First-principles data

Task: estimate the ωB97X-D3(BJ) result for gas-phase protolytic ligand exchange between HfI4 and CH3CH(CH3)OH forming Hf(CH3CH(CH3)O)I3 and HI.
Answer: entropy of the singlet transition state relative to the separated reactants at 298 K and 1 bar -164.2 J/(mol K) and zero-point energy correction to the activation enthalpy from separated reactants (singlet pathway) -13.9 kJ/mol

Q: What does ωB97X-D3(BJ) give for the gas-phase protolysis Co(EtCp)2 + HI → Co(EtCp)I + EtCpH (EtCpH: 1-ethylcyclopentadiene)?
A: The entropy of activation at 298 K and 1 bar, quartet pathway, referenced to the separated reactants is -129.5 J/(mol K) and the change in zero-point energy from the separated reactants to the quartet-path transition state is 0.7 kJ/mol.

Q: What does ωB97X-D3(BJ) give for the gas-phase protolysis TiFI3 + HF → TiF2I2 + HI?
A: The entropy of the singlet transition state relative to the separated reactants at 298 K and 1 bar is -130.3 J/(mol K) and the zero-point energy correction to the activation enthalpy from separated reactants (singlet pathway) is -7.3 kJ/mol.

Q: What does ωB97X-D3(BJ) give for the gas-phase oxidative addition Rh(C2H4)2(acac) + Si2H6 → Rh(C2H4)2(SiH3)2(acac) (acac: acetylacetonate)?
A: The entropy of the singlet transition state relative to the separated reactants at 298 K and 1 bar is -176.8 J/(mol K) and the zero-point energy correction to the activation enthalpy from separated reactants (singlet pathway) is 8.7 kJ/mol.